r2SCAN meta-GGA run on NSiTaZr in R3m, rhombohedral finished: enthalpy of formation = -0.82 eV atom⁻¹
GGA-PBEsol run on SSeSn in C2, monoclinic, C2 configuration finished: enthalpy of formation = -0.29 eV atom⁻¹
GGA-PBE run on niobium pentoxide in Pmm2, orthorhombic finished: enthalpy of formation = -2.65 eV atom⁻¹; vs experiment: Nb2O5 (high-temperature form, P2/m): formation enthalpy = -454 kcal/mol (298 K)
SevenNet-0 (machine-learned potential) run on BiGaO6Sc2 in Cm, monoclinic finished: enthalpy of formation = -2.48 eV atom⁻¹
optB88-vdW run on AsBGa2N4 in Pm, monoclinic (remark: doubtful: it includes the strain energy of another functional's geometry) finished: enthalpy of formation = -0.27 eV atom⁻¹
revPBE run on Al2AsGa2P3 in Amm2, orthorhombic (remark: doubtful: it includes the strain energy of another functional's geometry) finished: enthalpy of formation = -0.49 eV atom⁻¹
GGA-PBEsol run on NbMoGa10 in R-3 finished: enthalpy of formation = -0.15 eV atom⁻¹
GGA-PBE run on Al2C3Hf5 in R-3m, rhombohedral finished: enthalpy of formation = -0.81 eV atom⁻¹
WC run on NbO5Ta in I4mm, tetragonal finished: enthalpy of formation = -2.71 eV atom⁻¹
PET-MAD-S 1.6 (machine-learned potential) run on In4SSe2Te in P3m1, trigonal, P3m1 ordering, 12% unlike pairs (remark: doubtful: it includes the strain energy of another functional's geometry) finished: enthalpy of formation = -0.62 eV atom⁻¹
PET-OMat-S (machine-learned potential) run on Mo3NZn in Pm-3m, cubic finished: enthalpy of formation = -0.11 eV atom⁻¹
GGA-PBE run on L10 MnPd in P4/mmm, tetragonal (remark: not the ground state) finished: enthalpy of formation = -0.19 eV atom⁻¹
PBE+U run on F9FeK3Mn2 in P6_3/mmc, hexagonal finished: enthalpy of formation = -2.93 eV atom⁻¹
GGA-PBEsol run on HZO in Cmmm, orthorhombic (remark: doubtful: it includes the strain energy of another functional's geometry) finished: enthalpy of formation = -3.55 eV atom⁻¹
rSCAN run on PbZrCO in P3m1 (remark: doubtful: it includes the strain energy of another functional's geometry) finished: enthalpy of formation = -0.71 eV atom⁻¹
GGA-PBE run on Al3CuIrPt in Pmmm, orthorhombic (remark: doubtful: it includes the strain energy of another functional's geometry) finished: enthalpy of formation = -0.41 eV atom⁻¹
GGA-PBEsol run on AsSe4Ta in Cmmm, orthorhombic finished: enthalpy of formation = -0.24 eV atom⁻¹
GGA-PBEsol run on BaCaO6Ti2 in Pmm2, orthorhombic (remark: doubtful: it includes the strain energy of another functional's geometry) finished: enthalpy of formation = -3.17 eV atom⁻¹
r2SCAN meta-GGA run on HfLiMg14 in Amm2, orthorhombic finished: enthalpy of formation = 0.06 eV atom⁻¹
MACE-MPA-0 (machine-learned potential) run on I2N2NbW in Cm, monoclinic (remark: doubtful: it includes the strain energy of another functional's geometry) finished: enthalpy of formation = 0.00 eV atom⁻¹
PW91 run on InAlAsSb in Pmm2 (remark: doubtful: it includes the strain energy of another functional's geometry) finished: enthalpy of formation = -0.25 eV atom⁻¹
GGA-PBEsol run on LuCoMnSi2 in I-4m2 finished: enthalpy of formation = -0.74 eV atom⁻¹
PET-MAD-S 1.6 (machine-learned potential) run on C4Nb3Ta in Pmm2, orthorhombic finished: enthalpy of formation = -0.60 eV atom⁻¹
DFT-LDA run on PbTiI6 in R3 (remark: doubtful: it includes the strain energy of another functional's geometry) finished: enthalpy of formation = -1.05 eV atom⁻¹